With RPBE on r2SCAN geometries, we obtain for Sb_Ta substitutional defect in amorphous Ru$_{37}$Ta$_{37}$N$_{26}$ (average over sites) (remark: not checked against measurements; a learned potential made the glass; some hops differ from the host atom's; some hops end in hardly any well; only 2 sites gave a value; sites were chosen for an easy hop of the host's atom) a relative activation energy for vacancy hopping vs Ta (barrier difference less binding) of -1.16 eV.
Calculations on P_Ta substitutional defect in amorphous Cu$_{50}$Ta$_{50}$ (average over sites) with r2SCAN (remark: this method missed its lab check; a learned potential made the glass; some hops differ from the host atom's; only 1 site gave a value; sites were chosen for an easy hop of the host's atom) yield a relative activation energy for vacancy hopping vs Ta (barrier difference less binding) of 0.48 eV.